Computed values

(100) murdochite-type MnNi6O8 surface (space group Fm-3m, no. 225) by r2SCAN+U -> anion-site hydrogen adsorption energy ΔE_ads -1.02 eV
Ba6ThO8 (space group Fm-3m), (100) surface by DFT (r2SCAN) -> anion-site hydrogen adsorption energy ΔE_ads 0.27 eV
(110) alpha-MnMoO4-type VCrO4 surface (space group C2/m, no. 12), on: anion, u: V 3 by r2SCAN+U with 3 eV on V -> anion-site hydrogen adsorption energy ΔE_ads -0.84 eV
(010) TiGaLaCaO6 surface (space group Pc, no. 7), on: anion by r2SCAN+U -> anion-site hydrogen adsorption energy ΔE_ads 0.02 eV
(001) WBa2O5 surface (space group Pnma, no. 62) by DFT (r2SCAN) -> anion-site hydrogen adsorption energy ΔE_ads 0.68 eV
(001) VMg4O5 surface (space group I4/m, no. 87) by r2SCAN+U+rVV10 -> anion-site hydrogen adsorption energy ΔE_ads 1.63 eV
(110) CoY3O6 surface (space group Cmc21, no. 36) by DFT (r2SCAN) -> anion-site hydrogen adsorption energy ΔE_ads -0.89 eV
(010) VTaO5 surface (space group Pnma, no. 62), on: anion by DFT (r2SCAN) -> anion-site hydrogen adsorption energy ΔE_ads -1.08 eV
MnTe2O5 (space group P42/nbc), (110) surface by r2SCAN+U -> anion-site hydrogen adsorption energy ΔE_ads -0.04 eV
(10-10) Ta4SrO11 surface (space group P6322, no. 182), on: anion by DFT (r2SCAN) -> anion-site hydrogen adsorption energy ΔE_ads 0.64 eV
(112) VBa3O5 surface (space group I4/mcm, no. 140) by r2SCAN+U -> anion-site hydrogen adsorption energy ΔE_ads -0.29 eV
(-111) Mo6Zn7O24 surface (space group P-1, no. 2) by r2SCAN+U -> anion-site hydrogen adsorption energy ΔE_ads -0.16 eV
(10-12) VBaTeO6 surface (space group P-31c, no. 163) by r2SCAN+U -> anion-site hydrogen adsorption energy ΔE_ads -1.34 eV
(0001) Ta7LaO19 surface (space group P-6c2, no. 188) by DFT (r2SCAN) -> anion-site hydrogen adsorption energy ΔE_ads -0.42 eV
(010) PbSr2O4 surface (space group Pbam, no. 55), on: anion by DFT (r2SCAN) -> anion-site hydrogen adsorption energy ΔE_ads -1.82 eV
delafossite YCuO2 (space group R-3m), (01-12) surface by DFT (r2SCAN) -> anion-site hydrogen adsorption energy ΔE_ads 0.96 eV